Calculated properties

crystal, case, method, remark, result
O_i near the a-Al₂O₃/a-InGa₃Zn₂O₈ interface, "depth of 6.9 Å in amorphous InGa₃Zn₂O₈ from interface 2, 2 O neighbor(s) in charge state +2, 1 Ga and 2 In neighbor(s) in charge state -2", DFT (r2SCAN), one site in one model; the same calculation in HSE06 missed its lab check, transition level above valence band of amorphous InGa3Zn2O8 (+2/+1) 0.22 eV; transition level above valence band of amorphous InGa3Zn2O8 (+1/0) 0.72 eV
"near-interfacial V_O defect with one N atom added, a-HfO₂ on a-InGa₃Zn₂O₈", "depth in a-HfO₂ = 2.0 Å, relative to interface 1", hybrid DFT (HSE06), one site in one model; the defect moves or rebonds away from this site; includes a wider rearrangement of the stack; this method missed its lab check, transition level above valence band of amorphous InGa3Zn2O8 (+5/+4) 1.96 eV